First-principles data

KSrYWO6 (F-43m) | r²SCAN shifted to the HSE06 gap | refractive index at long wavelengths: 2.02 | electronic permittivity: 4.10 | refractive index at 589 nm: 2.08 | Abbe number: 24 | onset of direct absorption at 1 per μm: 4.55 eV | computed onset above band gap: 0.58 eV